First-principles data

Ni$_{2}$CuAl$_{3}$ [P4/mmm, no. 123], substitutional gold on the copper site (Au$_\text{Cu}$), on 1 of 4 sublattice sites
functional: r2SCAN
density of states within about 0.4 eV of the Fermi level: 0.293 states/eV per atom

TaNi [P4/nmm, no. 129], substitutional molybdenum on the tantalum site (Mo$_\text{Ta}$), on 1 of 16 sublattice sites
functional: OFR2
density of states within about 0.4 eV of the Fermi level: 0.580 states/eV per atom

Ag$_{2}$NiGaF$_{8}$ [Cmmm, no. 65]
functional: r2SCAN
density of states within about 0.4 eV of the Fermi level: 0.322 states/eV per atom
spin polarisation near the Fermi level: 50.10 %
largest spin moment on one atom: 1.541 μB

Yb$_{4}$Bi$_{3}$ [I$\bar{4}$3d, no. 220], neutral antisite ytterbium on the bismuth sublattice (Yb$_\text{Bi}$), 28-atom supercell
functional: PBEsol
remark: doubtful
density of states within about 0.4 eV of the Fermi level: 8.665 states/eV per atom

Yb$_{3}$Cu$_{4}$Si$_{4}$ [C2/m, no. 12], neutral antisite ytterbium on the copper sublattice (Yb$_\text{Cu}$), 33-atom supercell
functional: PBEsol
remark: doubtful: the average over energy may be far from the value at the Fermi level itself, and can even change the other way
density of states within about 0.4 eV of the Fermi level: 3.324 states/eV per atom

Ru$_{3}$Co$_{3}$Cu$_{2}$ [Pmm2, no. 25]
functional: HSE06
density of states within about 0.4 eV of the Fermi level: 0.430 states/eV per atom
spin polarisation near the Fermi level: -5.69 %
largest spin moment on one atom: 2.238 μB

MgCoSn [P4/nmm, no. 129]
functional: r2SCAN
density of states within about 0.4 eV of the Fermi level: 0.626 states/eV per atom
spin polarisation near the Fermi level: -8.62 %
largest spin moment on one atom: 0.781 μB

SrAg$_{8}$Ga$_{4}$ [P$\bar{1}$, no. 2], substitutional copper on the silver site (Cu$_\text{Ag}$) (10-fold site), on 1 of 16 sublattice sites
functional: LDA
density of states within about 0.4 eV of the Fermi level: 0.305 states/eV per atom

MgRh4In3 [I4/mmm]
functional: r²SCAN+SOC
density of states within about 0.4 eV of the Fermi level: 0.244 states/eV per atom

GaBPSb [Cm, no. 8]
functional: MS1
density of states within about 0.4 eV of the Fermi level: 0.054 states/eV per atom

Ti$_{2}$Rh [I4/mmm, no. 139]
functional: rMS-RPBEl
density of states within about 0.4 eV of the Fermi level: 0.584 states/eV per atom

MgPd$_{2}$Ag [P4/mmm, no. 123]
functional: HSEsol
remark: doubtful: the average over energy may be far from the value at the Fermi level itself, and can even change the other way
density of states within about 0.4 eV of the Fermi level: 0.222 states/eV per atom

Cu3Au-type VIr$_{3}$, substitutional arsenic on the iridium site (As$_\text{Ir}$), on 1 of 24 sublattice sites
functional: PBEsol
density of states within about 0.4 eV of the Fermi level: 0.752 states/eV per atom

RhPtGa4 [P4/mmm]
functional: HSE06
remark: doubtful
density of states within about 0.4 eV of the Fermi level: 0.396 states/eV per atom

Mg4Au5Cu [P4/mmm]
functional: MS-PBEl
density of states within about 0.4 eV of the Fermi level: 0.267 states/eV per atom

ZrPt$_{8}$ [C2/m, no. 12]
functional: PBEsol
density of states within about 0.4 eV of the Fermi level: 0.840 states/eV per atom

LaY$_{2}$Fe$_{9}$ [R$\bar{3}$m, no. 166]
functional: HISS
density of states within about 0.4 eV of the Fermi level: 0.481 states/eV per atom
spin polarisation near the Fermi level: -54.06 %
largest spin moment on one atom: 2.851 μB

Mg$_{2}$CoRhSi [Pmc2$_{1}$, no. 26]
functional: OFR2
density of states within about 0.4 eV of the Fermi level: 0.499 states/eV per atom

Pd$_{6}$Ge$_{2}$S [P$\bar{6}$2m, no. 189]
functional: PBEsol
density of states within about 0.4 eV of the Fermi level: 0.369 states/eV per atom

TaCo$_{2}$P$_{2}$ [P$\bar{3}$m1, no. 164]
functional: PBEsol
density of states within about 0.4 eV of the Fermi level: 0.565 states/eV per atom

NbAuAl [P-6m2], Zn substituting for Al, 1 in 12
functional: HSE06
density of states within about 0.4 eV of the Fermi level: 0.424 states/eV per atom

V$_{3}$PdCu [I4mm, no. 107], neutral copper vacancy defect (Va$_\text{Cu}$), 25-atom supercell
functional: BEEF-vdW
density of states within about 0.4 eV of the Fermi level: 0.974 states/eV per atom

Mg3YLu3Co2 [Pm]
functional: HSE06
density of states within about 0.4 eV of the Fermi level: 0.542 states/eV per atom
energy of mixing from Mg3Y4Co2 and Mg3Lu4Co2 in the P2/m structure: 2.970 meV/atom

MgCu$_{4}$Bi [F$\bar{4}$3m, no. 216], substitutional tin on the bismuth site (Sn$_\text{Bi}$), on 1 of 4 sublattice sites
functional: SG4
density of states within about 0.4 eV of the Fermi level: 0.297 states/eV per atom

Y$_{2}$IrRh [P4/mmm, no. 123]
functional: mBEEF
density of states within about 0.4 eV of the Fermi level: 0.414 states/eV per atom

BaMgAg [Pnma, no. 62]
functional: MS0
density of states within about 0.4 eV of the Fermi level: 0.683 states/eV per atom

TiWCo$_{4}$ [P$\bar{6}$m2, no. 187], substitutional hafnium on the titanium site (Hf$_\text{Ti}$), on 1 of 6 sublattice sites
functional: PBEsol
density of states within about 0.4 eV of the Fermi level: 1.434 states/eV per atom
spin polarisation near the Fermi level: -4.29 %
net spin moment of the cell: 8.899 μB
largest spin moment on one atom: 0.621 μB

ScNiSn [P$\bar{6}$2m, no. 189], neutral tin vacancy defect (v$_\text{Sn}$), 27-atom supercell
functional: HSE06
density of states within about 0.4 eV of the Fermi level: 0.351 states/eV per atom

BaPt2P [I41/amd], S substituting for P, 1 in 8
functional: PBEsol
density of states within about 0.4 eV of the Fermi level: 0.327 states/eV per atom

CaMg$_{5}$Pt$_{6}$ [Cmmm, no. 65]
functional: r²SCAN+rVV10
density of states within about 0.4 eV of the Fermi level: 0.229 states/eV per atom

MgPtAl$_{5}$ [P4/mmm, no. 123], neutral antisite aluminum on the magnesium sublattice (Al$_\text{Mg}$), 28-atom supercell
functional: optB88-vdW
density of states within about 0.4 eV of the Fermi level: 0.346 states/eV per atom

Sn$_{5}$Ge$_{4}$Si$_{3}$ [Cm, no. 8], substitutional thallium on the tin site (Tl$_\text{Sn}$) (next to 1 Ge and 3 Sn), on 1 of 15 sublattice sites
functional: r²SCAN+rVV10+SOC
density of states within about 0.4 eV of the Fermi level: 0.147 states/eV per atom